DFT results

According to r²SCAN+D3(BJ), PdSiS4 (space group #12) has a lowest optical phonon at the zone centre (negative if imaginary) of 172.1 cm⁻¹.
At the r²SCAN-L level, Ga2CaSiN4 (space group #121) (at p = 3 GPa) shows a volume of 11.5 Å³/atom.
At the LDA level, SnZnCu2S2Se2 (space group #5) shows a volume of 20.4 Å³/atom.
At the r²SCAN+D3(BJ)-ATM level, Al2GaIn2N5 (space group #160) shows a volume of 12.5 Å³/atom.
According to r²SCAN+rVV10, ordered Zn0.5Cd0.5At2 (space group #10) (remark: doubtful: it includes the strain energy of another functional's geometry) has an energy of mixing from CdAt2 and ZnAt2 in the P-3m1 structure of 8.053 meV/atom.
At the GGA-PBEsol level, MgBa2SeO6 (space group #225) shows a volume of 12.5 Å³/atom.
At the GGA-PBEsol level, MgIn2Se4 (space group I-42m) (-0.8% biaxial strain in the (110) plane) shows an energy relative to the unstrained cell of 0.757 meV/atom and a mean in-plane stress, positive in tension of -0.554 GPa.
At the B3PW91 level, PtSn3S4Se2Te2 (space group #1) shows a theoretical smallest direct gap of 1.429 eV.
At the HSE level, AlV3Nb2 (space group #166) (biaxially strained by -1.2% in the (11-20) plane) shows a lowest optical phonon at the zone centre (negative if imaginary) of 146.5 cm⁻¹.
At the HSEsol level, Ta2Ru (space group I4/mcm) shows a theoretical band gap of 0.00 eV.
According to MACE-MPA-0 (machine-learned potential), ZrHfSb (space group #15) has an energy of formation of -0.53 eV/atom.
At the r²SCAN level, Fe2NbZr (space group #123) shows a volume of 15.5 Å³/atom.
According to PET-OMat-S (machine-learned potential), GaPt3Ba2 (space group #25) has a bulk modulus of 59 GPa.
At the optB88-vdW level, Al2AuNb (space group #123) (biaxially strained by -1% in the (100) plane) shows a density of states within about 0.2 eV of the Fermi level of 0.349 states/eV per atom, a mean Fermi velocity of 4.767 10⁵ m/s, an energy relative to the unstrained cell of 2.296 meV/atom and a mean in-plane stress, positive in tension of -2.163 GPa.
According to HSE, Ga2AgMg6 (space group #189) has a density of states within about 0.2 eV of the Fermi level of 0.297 states/eV per atom.
At the HSE level, GaYCO (space group #166) (constrained to the YAlCO lattice) shows a lowest optical phonon at the zone centre (negative if imaginary) of 94.42 cm⁻¹.